First-principles data

Task: estimate the r²SCAN result for DyPdGa2 [Cmcm].
Answer: ħω_p (intraband, unscreened) 4.40 eV, minimum unscreened plasma energy over polarizations 4.29 eV, lowest plasmon frequency 14.12 eV, −Re(ε)/Im(ε) at a wavelength of 633 nm 0.08, total solar absorptance of an opaque surface 43 % and VLT (10 nm film) 27 %

Q: What does r²SCAN give for ZnIrNb [Cmcm]?
A: The ħω_p (intraband, unscreened) is 4.45 eV, the minimum unscreened plasma energy over polarizations is 4.29 eV, the lowest plasmon frequency is 16.10 eV, the total solar absorptance of an opaque surface is 45 %, the VLT (10 nm film) is 22 % and the spectral width of the hyperbolic regime is 0.00 eV.

Task: estimate the r²SCAN result for AlCuCaSi2 [I-4m2].
Answer: ħω_p (intraband, unscreened) 3.64 eV, minimum unscreened plasma energy over polarizations 3.36 eV, lowest plasmon frequency 15.38 eV, total solar absorptance of an opaque surface 51 %, VLT (10 nm film) 21 % and spectral width of the hyperbolic regime 0.00 eV

Q: What does r²SCAN give for Al3Pd2La2 [C2/m]?
A: The ħω_p (intraband, unscreened) is 3.80 eV, the minimum unscreened plasma energy over polarizations is 3.26 eV, the lowest plasmon frequency is 12.85 eV, the −Re(ε)/Im(ε) at a wavelength of 633 nm is 0.19, the total solar absorptance of an opaque surface is 39 % and the VLT (10 nm film) is 27 %.